formula, space group, method, density of states within about 0.4 eV of the Fermi energy [states/eV per atom]
C5 Si3 Ta1 Ti1, "P3m1, No. 156", r2SCAN+SOC, 0.188